First-principles data

We ran PET-OMat-S (machine-learned potential) on orthorhombic Mg₂YB₆ in Cmmm, no. 65 and found that its volume is 10.5 Å³/atom.
When monoclinic FeGeO₃ in C2/c, no. 15 (+1.5% biaxial strain in the (001) plane) is calculated with HSE03, the largest spin moment on one atom is 3.451 μB.